DFT results

rev-vdW-DF2 gives RuF5(ads) on RuAl(100) (Al-term., 4.7 C2H5/nm² preadsorbed) (simulation cell of 1.07 nm² in the surface plane) (remark: the layer rearranges into a higher form than its reference, and a lower one may exist; it may split as it lands) a sum of net atomic Bader charges over the adsorbate of -2.95 e, a ΔΦ (after minus before adsorption) of 1.34 eV and a maximum harmonic vibrational wavenumber of the adsorbate of 564 cm-1.
r2SCAN on HSE06 geometries gives a Ti-for-Si substitution paired with Si on the N site (TiSi–SiN) in β-silicon nitride [P63/m] (charge +2, spin 3/2, on the N site with 3 Si at a mean 1.74 Å, about Cs symmetry, nucleus: Si with 3 N at 1.73 to 1.76 Å, 2.56 Å from the atom with the most spin, mean of 2 alike) (remark: the ground state is unsure; the isotropic part lacks core polarization) a ²⁹Si isotropic hyperfine coupling constant of -57.3 MHz and a ²⁹Si anisotropic HFCC A_aniso (A∥ = A_iso + 2A_aniso) of -5.86 MHz.
r2SCAN+rVV10 gives polar orthorhombic (Pca21) ZrO2 (clamped to the polar phase's (011) plane at -3% biaxial strain, in its own lowest orientation) an average volume per cation of 32.84 Å³, a mean polar displacement of the anions from their fluorite sites of 0.304 Å and a (σ_xx + σ_yy)/2 with z along the plane normal, tensile positive of -11.8 GPa.
rev-vdW-DF2 gives the reaction CHCHCCHCHCHCC* + O* → CHCHCCCHCHCC* + OH* on Rh(100) (remark: this method missed its lab check) a ΔE‡ from the separately adsorbed reactants of 1.38 eV.
HSE06-D3(BJ) on r2SCAN+rVV10 geometries predicts that a bilayer of SnSSe (Se-Sn-S from the bottom) on SnSSe (S-Sn-Se from the bottom) in AbC BcA stacking (sites labeled bottom to top, uppercase for anions and lowercase for cations) (remark: not checked against measurements; sensitive to the layer spacing, which this method didn't relax) has a stacking energy relative to AbC AbC of 18.07 meV per unit cell.
HSE06 on r2SCAN geometries gives a Zn atom (with a share of the trapped electrons; neighbours O at 2.00, 2.05 and 2.08 Å; nearest metal Ga at 2.42 Å; 2.46 Å from the defect) at interstitial H (charge -1; as a hydroxyl; nearest metals Zn at 2.5 Å, In at 2.6 Å, In at 2.7 Å, In at 2.7 Å and In at 2.7 Å) in amorphous InGaZnO4 generated with a cooling rate of 3 K/ps (remark: such values missed their lab check; a learned potential made the glass; metals trap two of the electrons, and in HSE06 such forms are almost never as stable as charge +1; includes a lasting rearrangement of the glass) a zinc-67 quadrupolar coupling C_Q of 20.7 MHz and an EFG asymmetry parameter η of 0.60.
DFT-r2SCAN gives an O atom (bonded to 2 In and 2 Zn at 2.02 to 2.33 Å) in amorphous In-Zn-O with In:Zn = 1:2 (sample 3, generated by quenching, no defect introduced) (remark: such values missed their lab check; a learned potential made the glass) a NQCC C_Q for ¹⁷O of 1.58 MHz and an EFG asymmetry parameter η of 0.66.
rev-vdW-DF2 gives Ru substituting for one Si atom at a depth of 3.3 Å in Ni/Si-terminated NiSi(010) (unit cell with b < a < c) (remark: this method missed its lab check on pure metals) a substitution energy of Ru for Si relative to bulk Ru and bulk Si of 1.75 eV and a segregation energy relative to the equivalent site 5.0 Å below the surface (negative if this site is favored) of -1.00 eV.
DFT-r2SCAN gives a W-for-Ni substitution (WNi) in cubic nickel disilicide [Fm-3m] a q_Bader(W) of -0.34 e, a W magnetic moment of 0 Bohr magnetons, a relaxation volume ΔV_rel of 8.5 Å³ and a d_min(W-Si) of 2.43 Å.
HISS gives chlorine interstitial (Cl_i) in a-In-Ga-Zn-O with In:Ga:Zn = 2:3:1 (site-averaged) (remark: a learned potential made the glass; not checked against measurements; a lower hop is often missed; one hop doesn't show how mobile it is) a minimum E_a for a single Cl hop (q = -1) of 1.11 eV.
RPBE on r2SCAN geometries predicts that an B atom dissolved interstitially in amorphous Ta4N (initial guess: largest voids, structure relaxed, mean across sites) (remark: the same calculation in r2SCAN missed its lab check; a learned potential made the glass; single hops understate the barrier to diffusion) has a lowest hopping barrier (single jump) of 1.62 eV and an E_sol at the saddle point of the easiest hop, referenced to bulk B of 0.45 eV.
DFT-r2SCAN predicts that a Ga atom (bonded to 4 O; 2.77 Å from the defect) at an O vacancy with one H 2.6 Å away (charge -1; as H on metal; the missing O was bonded to 3 In and 1 Ga; the metals nearest to the vacant site are In at 1.7 Å, Ga at 2.2 Å, In at 2.2 Å, Ga at 2.5 Å and Ga at 3.5 Å) in amorphous In-Ga-O with In:Ga = 2:1 (remark: not checked against measurements; a learned potential made the glass; metals trap two of the electrons, and in HSE06 such forms are almost never as stable as charge +1; without the cell's charged background, about 0.2 eV higher per unit of positive charge; with the core hole its sign may differ) has an initial-state ΔBE(Ga 1s) vs. the Ga mean in the defect-free film of 0.03 eV and an initial-state Ga 1s core-level binding energy shift relative to the same atom in the defect-free structure of -0.05 eV.
HSE06 on r2SCAN geometries predicts that an O atom (neighbours Ga at 1.89 Å (which has 4 O), In at 2.09 Å (5 O), In at 2.22 Å (5 O), In at 2.30 Å (5 O); 2.52 Å from the defect) at an O vacancy holding one H (charge -1; as H on metal; the missing O was bonded to 1 In and 2 Ga; nearest metals Ga at 1.6 Å, Ga at 1.6 Å, In at 2.3 Å, In at 3.4 Å and Ga at 3.6 Å) in amorphous In-Ga-O with In:Ga = 1:1 (remark: such values missed their lab check; a learned potential made the glass; metals trap two of the electrons, and in HSE06 such forms are almost never as stable as charge +1) has a NQCC C_Q for ¹⁷O of 3.48 MHz and an EFG asymmetry parameter η of 0.46.
r2SCAN+rVV10 predicts that Al0.67Sc0.33N, layered hexagonal, buckling suppressed by constraint, cation-site dopants Ca (8.33%) and Si (8.33%) (zero pressure, one Al24Sc16Si4Ca4N48 SQS) has a CN_eff(Al) of 4.4, a mean bond length around Al of 1.981 Å, a CN_eff(Sc) of 4.7, a mean bond length around Sc of 2.117 Å, a CN_eff(Si) of 4.0 and a mean bond length around Si of 1.823 Å.
r2SCAN+rVV10 predicts that the etch step (*Ge)(*GeH)GeF2 + H2O(g) → (*GeH)GeF2(OH) + *GeH (H2O breaking the Ge-Ge back bond; once the site has reacted with 1 HF) on Ge(110):H (1 H per top Ge) (periodic slab with a lateral area of 1.36 nm²) (remark: the saddle covers only part of the step) has a Ge-O distance at the transition state (a bond that the reaction forms) of 2.02 Å, a Ge-H distance at the transition state (a bond that the reaction forms) of 2.34 Å, a scissile O–H bond length in the transition structure of 1.00 Å and a TS bond distance of the Ge–Ge bond cleaved in the reaction of 3.45 Å.
r2SCAN-D4//ωB97X-D3(BJ) predicts that the abstraction MoO2Br2(g) + GeH3(g) → MoO2Br(g) + GeH3Br(g) (remark: the same calculation in ωB97M-V missed its lab check on transition metals' reaction enthalpies) has a H(products) − H(reactants) at 298 K of 23.6 kJ/mol.
r2SCAN on r2SCAN+rVV10 geometries gives a C atom (in C4H10AlO3; bonded to 2 H, C and Al; one of 2 alike) of the adsorbed product of the step O-AlEt2* + O3 → O-AlEt(CH2CH2-OOOH)* (earlier: AlEt3 monomer binds at O-H and loses Et as C2H6) on silanol-terminated SiO2 (α-cristobalite, (101) face) with 4.9 single ≡Si–OH sites per nm² (adsorbed at an areal density of 0.61/nm²) (remark: the product may have lower forms) an initial-state Bader charge of C (no core hole) of -0.61 e, a Bader charge of C with the core hole (hole charge included) of -1.30 e, an adsorbate Bader electron gain in the core-hole state (overstates charge transfer) of 0.09 and an initial-state ΔBE(C 1s) range across like atoms (max − min) of 0.08 eV.
PBEsol on r2SCAN geometries gives Na on Au's site in AuAl2 [Fm-3m] (rich limits set by the pure elements or spontaneous vacancies, ignoring other compounds) (remark: not checked against measurements) a dissolution energy of Na from bulk Na (Au-rich) of 4.37 eV and a dissolution energy of Na from bulk Na (Al-rich) of 3.01 eV.
r2SCAN+rVV10 predicts that polar orthorhombic (Pca21) HfO2 with Al on 6.25% of the cation sites and W on 3.12% of the cation sites (zero pressure, one Hf29Al2WO64 SQS) (remark: not checked against measurements; uncertain, as one strain is very soft) has a Hill-averaged bulk modulus of 202 GPa and a G_VRH of 110 GPa.
DFT-r2SCAN gives an Ti atom dissolved interstitially in amorphous Ti38B25N37 (initial guess: largest voids, structure relaxed, mean across sites) (remark: not checked against measurements; a learned potential made the glass; the glass settled further at some sites) a formation energy in the Ti-rich limit (bulk Ti reference) of -1.65 eV.
PBEsol ΔSCF on HSE06 geometries predicts that a Hf atom (bonded to 6 O at 1.97 to 2.19 Å; 2.4 Å from the defect's centre; 1.2 Å into the monoclinic HfO2 from the interface) at an O vacancy (charge +2; 0.8 Å into the monoclinic HfO2 from the interface) in a stack of monoclinic-phase (001) HfO2 on top of a-SiO2 (remark: atoms' shifts narrowly missed their lab check; one small model of the interface; the frozen core made Hf's shifts 21% too large in test molecules) has a ΔBE (Hf 4f, same atom, with defect minus without) of 0.86 eV, an initial-state Hf 4f binding energy shift relative to the same atom in the defect-free structure of 0.94 eV and a final-state (screening) contribution to the Hf 4f binding energy shift relative to the same atom in the defect-free structure of -0.08 eV.
DFT-HSE06 gives a Mn-for-Ga substitution paired with a Ca-for-Ga substitution (MnGa–CaGa) in alpha-gallium nitride (charge 0, spin 3/2, about Cs symmetry, nucleus: Mn with 4 N at 1.77 to 1.93 Å, part of the defect and with the most spin) (remark: transition-metal guests' couplings missed their lab check; the orbital term is left out, and may be large) a smallest-magnitude principal value of the ⁵⁵Mn hyperfine tensor of -27.9 MHz, a ⁵⁵Mn A-tensor principal component (middle by magnitude) of -61.1 MHz, a strongest principal component of the manganese-55 hyperfine interaction of -171 MHz and a contact hyperfine coupling of manganese-55 arising from core spin polarization of -247 MHz.
PBEsol ΔSCF on r2SCAN geometries predicts that an Al atom (bonded to 3 O at 1.84 to 1.87 Å; 1.6 Å from the defect's centre; 3.6 Å into the amorphous Al2O3 from the electrode's outer plane) at an O vacancy (2.2 Å into the amorphous Al2O3 from the electrode's outer plane) in a stack of non-crystalline Al2O3 confined between the (001) faces of two TiN electrodes (remark: atoms' shifts narrowly missed their lab check; one small model of the interface; the stack has a lower, rebuilt form; the shift's zero is unsure by a few tenths of an eV; the frozen core made Al's shifts 12% off in test molecules) has an Al 2p XPS peak shift toward higher binding energy relative to the mean line of defect-free a-Al2O3 at 3–5.5 Å from the metal of -0.61 eV, an Al 2p binding energy shift due to initial-state effects, taking as reference the mean line 3 to 5.5 Å from the metal in the defect-free amorphous Al2O3 layer of 0.30 eV and a core-hole screening contribution to the Al 2p binding energy shift, referenced to the average over sites 3–5.5 Å from the metal in defect-free a-Al2O3 of -0.91 eV.
harmonic transition-state theory on r2SCAN+rVV10//rev-vdW-DF2 predicts that the reaction Cu(cyclo[CH2CH2CHCHCH2CHCHCH])(hfac)* → Cu(hfac)* + cyclo[CH2CH2CHCHCH2CHCHCH]* on Al/Cu-terminated θ-CuAl2(101) (hfac: hexafluoroacetylacetonate) (remark: the same calculation in rev-vdW-DF2 missed its lab check on barriers; a bond is so stretched that an adsorbate may be little more than its pieces) has a log10 of the forward rate constant in s⁻¹ at 200 °C of 8.5, a log10 of the forward rate constant in s⁻¹ at 300 °C of 9.2 and a log10 of the forward rate constant in s⁻¹ at 400 °C of 9.7.